Crystal, Symmetry, System, Functional, Result
CMo₂N₃Nb₂, "I4/mmm, no. 139", at p = 10 GPa, DFT (r2SCAN), volume 10.2 A^3/atom
GaAl2N3, P3m1, -, mBJ, directionally averaged hole effective mass (harmonic mean) 0.840 mₑ
SnSi3C4, P3m1, +1.5% biaxial strain in the (0001) plane, LAK, E(ε) − E(0) 7.839 meV per atom; average of the two in-plane principal stresses (tension taken as positive) 6.957 GPa
HfN₂W, "P-6m2, no. 187", -2.4% uniaxial strain parallel to [0001], PET-MAD-S 1.6 (machine-learned potential), volume 10.5 A^3/atom